Simulation summary

| Formula | Symmetry | Case | Method | Remark | Result |
|---|---|---|---|---|---|
| Cd4S2SeTe | P4mm | - | HSE06 | doubtful: it includes the strain energy of another functional's geometry | heat of formation -0.5 eV/atom |
| MgGa2Se4 | P-42m | - | PBEsol | - | average volume per atom 25 Å³/atom |
| BaSrCdP2 | Cmc21 | - | PBE0 | - | calculated minimum direct energy gap 2.223 eV; Hill shear modulus 28.84 GPa; VRH Young's modulus 71.29 GPa; Poisson's ratio (Voigt–Reuss–Hill average) 0.236; isotropic aggregate V_P 4.239 km s⁻¹; transverse sound velocity v_t of the polycrystalline aggregate 2.492 km s⁻¹ |
| ZnH2CdO2Cl2 | P3m1 | - | PBEsol | - | elastic-constant Debye temperature T_D 228.1 K |
| MgAgZn2 | I-4m2 | - | LDA | - | average DOS within approximately ±0.2 eV of the Fermi level 0.233 states/eV per atom; average v_F 10.77 10⁵ m/s |
| KRb3Ge2As4 | Cm | - | r²SCAN | - | average volume per atom 33 Å³/atom |
| ZrSi2 | P6422 | in the TaSi2 lattice | WC | - | average DOS within approximately ±0.2 eV of the Fermi level 0.433 states/eV per atom |
| In3Al3P5Sb | P3m1 | - | HSE06 | doubtful: it includes the strain energy of another functional's geometry | heat of formation -0.4 eV/atom |
| Cs2MoOBr5 | I4mm | - | N12-SX | - | calculated bandgap 2.2 eV |
| CaAl2Te4 | P4/nbm | - | HISS+SOC | - | calculated minimum direct energy gap 2.127 eV |
| CuTiGe | I4/mmm | - | TM | - | average DOS within approximately ±0.2 eV of the Fermi level 0.359 states/eV per atom |
| PdCu4 | I4/m | uniaxial strain ε = +0.75% along [001] | vdW-DF-C09 | - | average DOS within approximately ±0.2 eV of the Fermi level 0.311 states/eV per atom; strain energy 0.156 meV/atom; longitudinal stress in uniaxial tension (+) or compression (−) 0.583 GPa |
| TiSn3S6Te2 | P3m1 | - | HSE06+D3(BJ) | - | calculated bandgap 0.0 eV |
| HfZrPtTe6 | P3m1 | - | LDA | - | average volume per atom 26 Å³/atom |
| ordered Cs0.5Rb0.5Te | Pmc21 | - | r²SCAN | - | heat of formation -1.0 eV/atom |
| Nb2VAu9 | P-3m1 | - | PBEsol | without LO-TO splitting | highest Γ-point phonon frequency 173 1/cm |